Calculated properties

Compound, System, Theory, Remark, N_s↑ − N_s↓ in the atom's PAW sphere [electrons], p-electron spin moment of the atom within its PAW sphere [electrons], n_d↑ − n_d↓ in the atom's PAW sphere [electrons]
amorphous InGaZnO4 with a low mass density of 4.75 g cm⁻³, "Zn atom (neighbours O at 1.81, 1.83 and 2.15 Å; nearest metal Ga at 3.22 Å; 4.5 Å from the defect) at an O vacancy (charge +1; the missing O was bonded to 3 In and 1 Ga; nearest metals In at 2.3 Å, Ga at 2.3 Å, In at 2.4 Å, In at 2.5 Å and In at 3.6 Å)", r2SCAN meta-GGA, a learned potential made the glass; this form is never the stable one in HSE06, -0.002, -0.002, 0.003